{"formula": "a-Si₃N₄ with 4.3 NH₂/nm² and 4.3 NH/nm²", "case": "reaction [C2H3O2]* + TiCl4 → Cl* + [C2H3O2]TiCl3 at a full inhibitor layer of acetic acid (bound by AcOH + NH2* → C2H3O2* + NH3; 4.3 per nm²), at a gas pressure of 10 Pa, in a 1.16 nm² simulation cell", "xc": "transition-state theory on optB88-vdW//r2SCAN+rVV10", "remark": "not checked against measurements; its edge-sharing tetrahedra may be unusually reactive; one patch of a glass that a learned potential made; the slab has a lower form; with estimated vibrations", "log10 of the net rate per site in s⁻¹, ignoring competing reactions (150 °C)": -6.3, "log10 of the net rate per site in s⁻¹, ignoring competing reactions (250 °C)": -5.1, "log10 of the net rate per site in s⁻¹, ignoring competing reactions (350 °C)": -4.3}
{"formula": "amorphous Al₂O₃ with 7.2×10¹⁴ OH/cm²", "case": "reaction O-[C3H7Cl2Si]* + MoCl5 → O-MoCl4* + [C3H7Cl2Si]Cl at a full inhibitor layer of trichloro(propyl)silane (bound by Si(nPr)Cl3 + H* → SiC3H7Cl2* + HCl; 2.7 per nm²), less one molecule per cell,, at a gas pressure of 10 Pa, in a 1.11 nm² simulation cell", "xc": "transition-state theory on r2SCAN+rVV10", "remark": "not checked against measurements; an unconfirmed saddle; one patch of a glass that a learned potential made; the slab has a lower form; with estimated vibrations", "log10 of the net rate per site in s⁻¹, ignoring competing reactions (250 °C)": -4.2, "log10 of the net rate per site in s⁻¹, ignoring competing reactions (400 °C)": -3.5, "log10 of the net rate per site in s⁻¹, ignoring competing reactions (550 °C)": -3.1}
{"formula": "amorphous HfO₂ with 6.7×10¹⁴ OH/cm²", "case": "reaction O-H* + HfCl4 → O-HfCl3* + HCl at a full inhibitor layer of butanethiol (bound by BuSH + OH* → C4H9S* + H2O; 3.3 per nm²), at a gas pressure of 10 Pa, in a 1.19 nm² simulation cell", "xc": "transition-state theory on HSE06-D3(BJ)//r2SCAN+rVV10", "remark": "not checked against measurements; from a constrained structure, not a true saddle; one patch of a glass that a learned potential made; with estimated vibrations", "log10 of the net rate per site in s⁻¹, ignoring competing reactions (150 °C)": 3.7, "log10 of the net rate per site in s⁻¹, ignoring competing reactions (250 °C)": 4.1, "log10 of the net rate per site in s⁻¹, ignoring competing reactions (350 °C)": 4.1}
{"formula": "amorphous SiO₂ with 4.1×10¹⁴ OH/cm²", "case": "reaction O-H* + RuCp2 → O-Ru(C5H5)* + CpH (RuCp2 = bis(cyclopentadienyl)ruthenium) at a full inhibitor layer of bis(dimethylamino)dimethylsilane (bound by SiMe2(NMe2)2 + H* → SiC4H12N* + C2H7N; 2.1 per nm²), at a gas pressure of 10 Pa, in a 1.45 nm² simulation cell", "xc": "transition-state theory on r2SCAN+rVV10", "remark": "not checked against measurements; an unconfirmed saddle; one patch of a glass that a learned potential made; the separated products may be too high; the slab has a lower form; with estimated vibrations", "log10 of the net rate per site in s⁻¹, ignoring competing reactions (150 °C)": -22.2, "log10 of the net rate per site in s⁻¹, ignoring competing reactions (250 °C)": -17.7, "log10 of the net rate per site in s⁻¹, ignoring competing reactions (350 °C)": -15.0}
{"formula": "bare W(110)", "case": "reaction Mo(PhEt)2 → C16H19Mo* + H* (by C-H scission; Mo(PhEt)2 = bis(ethylbenzene)molybdenum) at a full inhibitor layer of butylphosphonic acid (bound by BuPO3H2 → PC4H10O3* + ½ H2; 5.4 per nm²), less one molecule per cell,, 1.48 nm² cell, gas at 10 Pa", "xc": "transition-state theory on rev-vdW-DF2//r2SCAN+rVV10", "remark": "not checked against measurements; an unconfirmed saddle; assumes that the H is carried off; the reference layer relaxed to a lower form; with estimated vibrations", "log10 of the net rate per site in s⁻¹, ignoring competing reactions (150 °C)": -24.7, "log10 of the net rate per site in s⁻¹, ignoring competing reactions (250 °C)": -20.6, "log10 of the net rate per site in s⁻¹, ignoring competing reactions (350 °C)": -17.7}
{"formula": "bare (0001) face of ruthenium", "case": "reaction Hf(NMe2)4 → Hf(NMe2)3* + NMe2* (Hf(NMe2)4 = tetrakis(dimethylamido)hafnium) at a full inhibitor layer of diethyl sulfide (bound by Et2S → C2H5S* + C2H5*; 2.5 per nm²), less one molecule per cell,, at a gas pressure of 10 Pa, in a 1.57 nm² simulation cell", "xc": "transition-state theory on optB88-vdW//r2SCAN+rVV10", "remark": "not checked against measurements; the inhibitors move aside, over an unknown barrier; the product can fall back, so it assumes a further step that takes 1 s; the top may be a constrained point on the way into the layer; with estimated vibrations", "log10 of the net rate per site in s⁻¹, ignoring competing reactions (150 °C)": -7.9, "log10 of the net rate per site in s⁻¹, ignoring competing reactions (250 °C)": -10.0, "log10 of the net rate per site in s⁻¹, ignoring competing reactions (350 °C)": -11.6}
{"formula": "bare (0001) face of cobalt", "case": "reaction Ru(tmm)(CO)3 → C7H5O3Ru* + H* (by C-H scission; Ru(tmm)(CO)3 = tricarbonyl(trimethylenemethane)ruthenium) at a full inhibitor layer of 3-hexyne (bound by hexyne → C6H9* + ½ H2; 3.4 per nm²), at a gas pressure of 10 Pa, in a 1.47 nm² simulation cell", "xc": "transition-state theory on optB88-vdW//r2SCAN+rVV10", "remark": "not checked against measurements; assumes that the H is carried off; from a constrained structure, not a true saddle; the top may be a constrained point on the way into the layer; with estimated vibrations", "log10 of the net rate per site in s⁻¹, ignoring competing reactions (150 °C)": -23.9, "log10 of the net rate per site in s⁻¹, ignoring competing reactions (250 °C)": -19.8, "log10 of the net rate per site in s⁻¹, ignoring competing reactions (350 °C)": -17.0}
{"formula": "bare TiN(100)", "case": "reaction EtSH → SEt* + H* (by S-H scission, with the H going to the surface's N; EtSH = ethanethiol), 1.16 nm² cell, gas at 10 Pa", "xc": "transition-state theory on r2SCAN+rVV10", "remark": "this method missed its lab check on sticking probabilities; the product can fall back, so it assumes a further step that takes 1 s; with estimated vibrations", "log10 of the net rate per site in s⁻¹, ignoring competing reactions (150 °C)": -2.5, "log10 of the net rate per site in s⁻¹, ignoring competing reactions (250 °C)": -4.5, "log10 of the net rate per site in s⁻¹, ignoring competing reactions (350 °C)": -5.8, "log10 of the net rate per site in s⁻¹, ignoring competing reactions (450 °C)": -6.7}